monoclinic MnAg2Au6Cu2 in C2/m, no. 12 by vdW-DF2 -> magnetization M 0.36 Bohr magnetons per atom
tetragonal SrPt2Cd4 in P42/mnm, no. 136 by DFT (PBEsol) -> density of states within about 0.4 eV of the Fermi energy 0.364 states/eV per atom